monoclinic HfO2 (P21/c), Bi on Hf's site, net spin 0 μB at charge +1 and 1 μB at charge 0; r2SCAN (remark: one charge is never the lowest (negative U); this method missed its lab check); transition level above valence band (+1/0): 1.38 eV; transition level below conduction band (+1/0): 3.21 eV
4H-SiC (P6₃mc, hexagonal), Pt_Si defect, in its lowest form at each charge; r2SCAN (remark: the spin is unsure; not checked against measurements); transition level above valence band (+1/0): 0.92 eV; pressure coefficient of the transition level's height above the valence band (+1/0): 4 meV/GPa; pressure coefficient of the transition level's depth below the conduction band (+1/0): -2 meV/GPa
beta-Si3N4 (P63/m), Pd on Si's site, in its lowest form at each charge; HSE06 (remark: the spin is unsure; not checked against measurements); transition level above valence band (0/-1): 1.46 eV; pressure coefficient of the transition level's height above the valence band (0/-1): 25 meV/GPa; pressure coefficient of the transition level's depth below the conduction band (0/-1): -12 meV/GPa